DFT results

With mBEEF, we obtain for Zn2SiO4 (I-42m) a directional harmonic mean hole mass ⟨1/m_h*⟩⁻¹ of 1.917 mₑ.

With GGA-PBEsol, we obtain for RbNa2H3 (Immm) a directional harmonic mean hole mass ⟨1/m_h*⟩⁻¹ of 1.716 mₑ, a G_VRH of 12.69 GPa, an E_Hill of 30.69 GPa, a Poisson's ratio from the Hill-averaged bulk and shear moduli of 0.209 and a polycrystalline longitudinal sound velocity of 4.085 km/s.

With EV93, we obtain for ZnTeO4 (P2/c) (remark: doubtful) a directional harmonic mean hole mass ⟨1/m_h*⟩⁻¹ of 1.753 mₑ.

With HSE, we obtain for SrCaNb2N2O4 (I4mm) a directional harmonic mean hole mass ⟨1/m_h*⟩⁻¹ of 0.795 mₑ and a max. Γ phonon freq. (computed cell) of 963.2 cm^-1.

Calculations on Y2Ga2AlN5 (R-3m) with DFT-LDA yield a directional harmonic mean hole mass ⟨1/m_h*⟩⁻¹ of 0.466 mₑ.

Calculations on Mg2HgZnSe4 (Pmm2) with mBEEF yield a directional harmonic mean hole mass ⟨1/m_h*⟩⁻¹ of 0.817 mₑ.

With r²SCAN, we obtain for Rb2SrCd2O4 (C2/m) (remark: doubtful) a directional harmonic mean hole mass ⟨1/m_h*⟩⁻¹ of 1.730 mₑ.

Calculations on CsRbCa2Bi2 (P4mm) with r²SCAN (remark: doubtful) yield a directional harmonic mean hole mass ⟨1/m_h*⟩⁻¹ of 2.404 mₑ.

Calculations on Ag2CdSiSeTe3 (Cm) with HISS (remark: doubtful) yield a directional harmonic mean hole mass ⟨1/m_h*⟩⁻¹ of 0.307 mₑ.

Calculations on ZnCdAl2Br8 (P1) with rVV10 (remark: doubtful) yield a directional harmonic mean hole mass ⟨1/m_h*⟩⁻¹ of 1.935 mₑ.

With GGA-PBEsol, we obtain for FrK3F4 (Cmmm) (remark: doubtful) a directional harmonic mean hole mass ⟨1/m_h*⟩⁻¹ of 2.553 mₑ.

With DFT-LDA, we obtain for InAl4As4Sb (R3m) a directional harmonic mean hole mass ⟨1/m_h*⟩⁻¹ of 0.224 mₑ.

With DFT-LDA, we obtain for Cs2RbK3TeS2Se3 (P1) a directional harmonic mean hole mass ⟨1/m_h*⟩⁻¹ of 3.228 mₑ and a ΔH_mix relative to Rb3K3TeS2Se3 (R3) and Cs3K3TeS2Se3 (R3) of 0.227 meV/atom.

Calculations on Zn2OSe (I-42d) with GGA-PBEsol yield a directional harmonic mean hole mass ⟨1/m_h*⟩⁻¹ of 0.244 mₑ.

Calculations on Cd3ZnSTe3 (Amm2) with HSE yield a directional harmonic mean hole mass ⟨1/m_h*⟩⁻¹ of 0.236 mₑ.

Calculations on Cd3Al2Se6 (R3) with GGA-PBEsol yield a directional harmonic mean hole mass ⟨1/m_h*⟩⁻¹ of 0.513 mₑ, a G_VRH of 15.21 GPa, an E_Hill of 39.82 GPa, an elastic stiffness c11 of 50.22 GPa, an elastic stiffness c12 of 23.30 GPa and an elastic stiffness c13 of 24.01 GPa.

Calculations on YGaN2 (P2/m) with r2SCAN+D3(BJ)-ATM yield a directional harmonic mean hole mass ⟨1/m_h*⟩⁻¹ of 0.420 mₑ.

With HLE17, we obtain for Ta2Nb2Co4Si3Ge (I-42m) (remark: doubtful) a directional harmonic mean hole mass ⟨1/m_h*⟩⁻¹ of 0.549 mₑ.

Calculations on CsCd4P3 (P4/mmm) with AK13 yield a directional harmonic mean hole mass ⟨1/m_h*⟩⁻¹ of 0.684 mₑ.

Calculations on Zn2SnSiO6 (R3) with r2SCAN+rVV10 (remark: doubtful) yield a directional harmonic mean hole mass ⟨1/m_h*⟩⁻¹ of 2.111 mₑ.

With mBJ, we obtain for AgZnAsO4 (I-4) (remark: doubtful) a directional harmonic mean hole mass ⟨1/m_h*⟩⁻¹ of 3.229 mₑ.

With MS2, we obtain for MgHgS2 (I-42d) a directional harmonic mean hole mass ⟨1/m_h*⟩⁻¹ of 0.567 mₑ.

With GGA-PBEsol, we obtain for Mg2Zn3S4Se (I-4m2) (remark: doubtful) a directional harmonic mean hole mass ⟨1/m_h*⟩⁻¹ of 0.467 mₑ.

Calculations on LiCuGa2Se4 (I-4) with DFT-LDA yield a directional harmonic mean hole mass ⟨1/m_h*⟩⁻¹ of 0.327 mₑ.

With PBEsol+D3(BJ), we obtain for GaAl4BN6 (Cm) a directional harmonic mean hole mass ⟨1/m_h*⟩⁻¹ of 0.751 mₑ.

Calculations on Mn3Mg2STe4 (R3m) with r2SCAN+rVV10 (remark: not the ground state) yield a directional harmonic mean hole mass ⟨1/m_h*⟩⁻¹ of 0.358 mₑ and a maximum spin magnetic moment on a single atom of 4.612 μB.

Calculations on CaMg2P2O8 (P-3) with mBJ (remark: doubtful) yield a directional harmonic mean hole mass ⟨1/m_h*⟩⁻¹ of 5.321 mₑ.

With r2SCAN+rVV10, we obtain for CsFeF6 (R-3m) a directional harmonic mean hole mass ⟨1/m_h*⟩⁻¹ of 4.806 mₑ and a maximum spin magnetic moment on a single atom of 2.406 μB.

With DFT-LDA, we obtain for Na4Li2PSb (Amm2) a directional harmonic mean hole mass ⟨1/m_h*⟩⁻¹ of 0.594 mₑ.

With HSEsol+SOC, we obtain for Cs2Li4BiSb (Pmm2) (remark: doubtful) a directional harmonic mean hole mass ⟨1/m_h*⟩⁻¹ of 0.307 mₑ.

Calculations on BaSnTe2 (R-3m) with HLE17 (remark: doubtful) yield a directional harmonic mean hole mass ⟨1/m_h*⟩⁻¹ of 0.434 mₑ.

With DFT-LDA, we obtain for Ga2Al4P3As3 (P-4m2) a directional harmonic mean hole mass ⟨1/m_h*⟩⁻¹ of 0.257 mₑ.